Computed values

[ωB97M-V/SMD//B3LYP-D4] the aqueous cleavage of the Ge-Ge bond of GeH(OH)2-GeH3 (a cluster model of germanium) by F⁻, 3 further explicit waters, etchant at 1 mol/L, associative path (remark: this method missed its lab check): Gibbs energy of the fourth transition state relative to the separated reactants (H transfer, 25 °C) = 114.5 kJ/mol, Gibbs energy of the product complex relative to the separated reactants (25 °C) = 22.4 kJ/mol
[r2SCAN] amorphous indium-gallium oxide (1:1 In:Ga), In atom (bonded to 6 O; 3.64 Å from the defect) at interstitial H (charge -1; as H on metal; nearest metals In at 1.9 Å, In at 2.3 Å, In at 2.7 Å, In at 3.2 Å and Ga at 3.4 Å) (remark: not checked against measurements; a learned potential made the glass; usually not the lowest form at this charge; without the cell's charged background, about 0.2 eV higher per unit of positive charge; with the core hole its sign may differ): initial-state In 1s binding-energy shift (relative to its element's mean in the defect-free film) = -0.33 eV, initial-state In 1s binding-energy shift (relative to the same atom without the defect) = 0.03 eV